r2SCAN+rVV10 gives RbLiMg2Cl6 in C2/c an E$_{f}$ of -2.14 eV atom⁻¹.